| formula | system | theory | remark | result |
|---|---|---|---|---|
| the aqueous cleavage of the Si-O bond of Si(CH3)2(OH)-OSiH3 (a cluster model of a low-k organosilicate) by H3PO4 | 3 further explicit waters, etchant at 1 mol/L, direct path with no adduct | r2SCAN-D4/SMD//B3LYP-D4 | this method missed its lab check; the change with temperature is unreliable | common logarithm of the transition-state theory (TST) rate per bond per second in 1 molar etchant at 80 °C -2.2; common logarithm of the transition-state theory (TST) rate per bond per second in 1 molar etchant at 160 °C -1.4 |
| aqueous cleavage of the Ti-N bond of Ti(OH)3-NHTi(OH)3 (a cluster model of the oxidised surface of a nitride of Ti) by water (helped by NH3) | 3 additional explicit water molecules, 1 M etchant, hydrolysis | ωB97M-V/C-PCM//B3LYP-D4 | this method missed its lab check; the change with temperature is unreliable; the metal has fewer neighbors than in many solids, so may react far more easily than its film; the metal may hold too few waters; ωB97M-V's barriers on metals are below measured ones; forms with a further bridge, which can be much lower, were left out | common logarithm of the transition-state theory (TST) rate per bond per second in 1 molar etchant at 80 °C 8.8 |